First-principles data

evGW0 from r2SCAN run on Ga2SiSe [I-42d, #122] finished: lowest direct quasiparticle bandgap at the evGW₀ level = 2.00 eV